Computed values

According to PET-OMat-S (machine-learned potential), GeNb4Se8 (F-43m) has a ΔEf of -0.73 eV atom⁻¹.
At the DFT (PBEsol) level, a neutral C vacancy defect in AlCTi2 (R-3m) (supercell size: 28 atoms, reference: pure elements) shows a formation energy of 3.15 eV.
At the HISS+SOC level, a (100)-oriented surface of BrNZn2 (Pna2_1) (slab thickness = 15.5 Å) shows an IP of 6.75 eV.
According to DFT (PBEsol), O6PbSr2Zr (R3) has a theoretical density of 6.652 g/cc, a mean nearest-neighbour (NN) spacing of 2.168 Å, a cell length a of 5.875 Å, a c lattice constant of 14.27 Å and an average distance from Sr to its 6 nearest neighbors of 2.627 Å.
At the MS-B86bl level, a sheet of CuO4Sn3 shows an electronic DOS in a window of about ±0.4 eV centered on the Fermi energy of 0.113 states/eV per atom.
According to DFT (PBEsol), ScZr5N6 (C2/m) has a ΔEf of -1.98 eV atom⁻¹.
At the DFT (PBEsol) level, a (010)-oriented surface of Bi3SbTe2 (C2/c) (slab thickness = 20.9 Å) shows a workfunction of 4.00 eV.
At the evGW0@PBEsol level, Ge2NiPtTi2 (P-4m2) shows a theoretical max. energy gap near EF of 0.413 eV and a theoretical E_LUMO − E_HOMO of 0.413 eV.
At the OFR2 level, a (100)-oriented surface of Ag2F5H2 (Immm) (slab thickness = 7.1 Å) (remark: doubtful: it includes the strain energy of another functional's geometry) shows an E_surf of 0.35 J m⁻².
According to DFT (PBEsol), a (11-20)-oriented surface of CdPb2STe2 (P-3m1) (slab thickness = 8.7 Å) has an IP of 4.81 eV.
According to PET-OMat-S (machine-learned potential), a (010)-oriented surface of C4FeSc3 (Immm) (slab thickness = 8.6 Å) has an E_surf of 2.09 J m⁻².
According to DFT (LDA), a (100)-oriented surface of InN4Sc3 (Pmmn) (slab thickness = 8.0 Å) has a workfunction of 3.67 eV.
According to WC, Nb3TaW4 (I4mm) has an electronic DOS in a window of about ±0.4 eV centered on the Fermi energy of 0.687 states/eV per atom.
According to optB88-vdW, Ge substituting for Ga in Ba2GaSn6 (Fm-3m) (1 in 4) has an electronic DOS in a window of about ±0.4 eV centered on the Fermi energy of 0.503 states/eV per atom.
According to hybrid DFT (HSE06), Cd substituting for Pt (site 2 of 2) in D024 TiPt3 (P63/mmc) (2.78% Cd) has an electronic DOS in a window of about ±0.4 eV centered on the Fermi energy of 0.297 states/eV per atom.
According to DFT (r2SCAN), Sb at the Si position in O2Si (P6_322) (site fraction 1/12) has a cell length a of 5.055 Å, a c lattice constant of 8.761 Å, an average distance from the dopant site to its 4 nearest neighbors of 1.972 Å and a relative change in volume per atom of 2.547 %.
At the DFT (PBEsol) level, MnW4 (I4/m) shows a V/N of 14.8 A^3/atom.
At the hybrid DFT (HSE06) level, a (101) film of Co2PtNi2Al5 (about 8 Å thick (on the ordered crystal's own axes), with Si for the outermost Al) shows a net magnetization of 0.36 μ_B/atom.
At the vdW-DF level, a (110)-oriented surface of rock-salt SSr (Fm-3m) (slab thickness = 8.4 Å) shows an IP of 3.85 eV.
At the r2SCAN+rVV10 level, a neutral Ru vacancy in Ti2RuRh (Fm-3m) (32-atom cell) shows an electronic DOS in a window of about ±0.4 eV centered on the Fermi energy of 0.846 states/eV per atom.
At the hybrid DFT (HSE06) level, BaO8TiV2 (P-3m1) shows a V/N of 15.5 A^3/atom.
At the PET-OMat-S (machine-learned potential) level, Cu16Ga4GdSc3 (P-43m) shows an isotropic shear modulus μ (Hill approximation) of 44.35 GPa, a Young's modulus E in the Hill approximation of 117.1 GPa, a highest zone-center phonon frequency of the computed cell of 317.7 cm⁻¹, a VRH Poisson's ratio of 0.320, a longitudinal sound velocity vl (polycrystalline) of 4.671 km/s and a polycrystalline shear wave velocity of 2.402 km/s.
According to DFT (r2SCAN), Au at the Cu position in Cu4InMg (F-43m) (site fraction 1/16) has a cell length a of 7.040 Å, an average distance from the dopant site to its 6 nearest neighbors of 2.586 Å and a relative change in volume per atom of 2.296 %.
According to DFT (PBEsol), P at the N position (4-fold site) in NaHCN2 (Pbcm) (6.25% P doping) (remark: doubtful) has a lattice constant b of 10.48 Å.